Task: estimate the r2SCAN+rVV10 result for BaTiO3 perovskite ((111)-oriented film under 0% biaxial strain, space group Cm) (remark: not checked against measurements; functionals give different space groups).
Answer: average distance from Ba to its bonded neighbors 2.829 angstrom, minimum first-shell bond length R_min of Ba 2.770 angstrom, effective coordination number (ECN) of barium 11.9, largest Ba displacement magnitude u_max from ideal positions 0.10 angstrom, average distance from Ti to its bonded neighbors 1.953 angstrom and minimum first-shell bond length R_min of Ti 1.875 angstrom

Q: What does r2SCAN+rVV10 give for perovskite SrTiO3 with 1 Ba for Sr in 4 formula units ((111) film at +2% biaxial strain, space group Pm) (remark: not checked against measurements; for one orientation of the dopants)?
A: The average distance from Ba to its bonded neighbors is 2.823 angstrom, the minimum first-shell bond length R_min of Ba is 2.728 angstrom, the effective coordination number (ECN) of barium is 11.9, the largest Ba displacement magnitude u_max from ideal positions is 0.10 angstrom, the average distance from Sr to its bonded neighbors is 2.783 angstrom and the minimum first-shell bond length R_min of Sr is 2.666 angstrom.